DFT results

Formula, Space group, System, Functional, Result
TiNiSi₂, P4/mmm, (001) in-plane biaxial strain of -1%, LDA (VWN), calculated electronic band gap 0.0 eV
MgCdGe2P4, I-4, -2.4% biaxial strain in the (001) plane, vdW-DF, hole eff. mass (directional harmonic avg.) 0.281 m_0